## the gas-phase reaction HfEt3 → HfEt2 + Et
PBE0-D3(BJ) results
Hf-C distance to the leaving ligand in the reactant: 2.184 Å
total Wiberg-Mayer bond order to the leaving ligand: 0.89
relaxed force constant of the bond that breaks: 175 N/m
Bader charge on the leaving ligand in the reactant: -0.57 e
electronic dissociation energy to unrelaxed fragments: 330 kJ/mol

## gas-phase reaction Hf(iPr)Cl3 → HfCl3 + iPr
PBE0-D3(BJ) results
Hf-C distance to the leaving ligand in the reactant: 2.167 Å
total Wiberg-Mayer bond order to the leaving ligand: 0.88
relaxed force constant of the bond that breaks: 209 N/m
Bader charge on the leaving ligand in the reactant: -0.45 e
electronic dissociation energy to unrelaxed fragments: 333 kJ/mol